Formula; Symmetry; Functional; Remark; Result
Bi3O3S; R-3, No. 148; r2SCAN; metallic, and in good metals electrons carry most of the heat; "ratio of bulk modulus to shear modulus 1.16; vl 2.77 km s⁻¹; shear-wave speed cs 1.75 km s⁻¹; average speed of sound 1.93 km s⁻¹; Debye temperature 211 K; κL,min 0.47 W/m-K"
C28H34N4O4; P-1; r2SCAN+rVV10; -; ΔEf -0.1 eV per atom
BaNiSc2S4; Cmcm; r2SCAN; -; "band-gap shift per unit pressure -23.5 meV/GPa; calculated volume deformation potential of the band gap aV 1.93 eV; calculated dE_g^dir/d ln V 1.04 eV; bulk modulus −V(∂P/∂V) 82.2 GPa"
Tl3AsPo3; R3m, No. 160; r2SCAN+rVV10; -; "ħω_p 0.49 eV; root mean square (RMS) electron velocity on the Fermi surface 2.87 ×10⁵ m/s; ρ0 × λ 630 ×10⁻¹⁶ Ω m²; ħω_p,min 0.46 eV; ωp,max 0.55 eV; ρ0λ along the best axis 540 ×10⁻¹⁶ Ω m²"
orthorhombic Ba2TmCu3O7; -; r2SCAN; -; B0 127 GPa
barium strontium lead chloride BaSr2PbCl8; Pmmm, No. 47; HSE06; -; "calculated minimum direct band gap 5.43 eV; calculated SOC-corrected band gap 4.55 eV; calculated minimum vertical band gap in the presence of SOC 4.65 eV"
FeNiRh4Ga2; P4/mmm; r2SCAN; -; "per-atom electron population of the occupied Fe(3d) states 6.4; Fe 3d-band center vs. EF (occupied states) -4.19 eV; per-atom electron population of the occupied Ni(3d) states 8.7; Ni 3d-band center vs. EF (occupied states) -2.28 eV; per-atom electron population of the occupied Rh(4d) states 8.4; Rh 4d-band center vs. EF (occupied states) -3.07 eV"
lanthanum palladium copper germanide LaPdCuGe2; I-4m2, No. 119; r2SCAN; -; "ε2^inter(3 eV) 11; ε2^inter(5 eV) 9.1"
Ti6RhIr intermetallic; Cmmm, No. 65; r2SCAN; -; "real part of the dielectric function at 633 nm -2.8; optical dielectric constant (imaginary part, 633 nm) 27"
strontium nickel iridium oxide SrNiIrO6; P312, No. 149; r2SCAN+U; -; "band-gap shift per unit pressure -4.3 meV/GPa; calculated volume deformation potential of the band gap aV 0.46 eV; calculated dE_g^dir/d ln V 0.28 eV; logarithmic volume derivative of the magnetic moment 0.15; bulk modulus −V(∂P/∂V) 106 GPa"
VMnB2; Pnma; r2SCAN; -; "ħω_p 1.82 eV; root mean square (RMS) electron velocity on the Fermi surface 1.50 ×10⁵ m/s; ρ0 × λ 23.7 ×10⁻¹⁶ Ω m²; ħω_p,min 1.66 eV; ωp,max 1.91 eV; ρ0λ along the best axis 21.6 ×10⁻¹⁶ Ω m²"
cadmium gold plutonium oxide Cd2AuPuO6; C2/m, No. 12; r2SCAN; -; "m*_DOS (electrons) 2.2 m₀; NC (300 K) 8.4e+19 cm^-3; energy distance to the next-lowest conduction band with the same spin orientation 0.19 eV; energy of the opposite-spin conduction band minimum above the CBM 0.52 eV; effective mass of holes 3.0 m₀; hole density-of-states effective mass 2.0 m₀"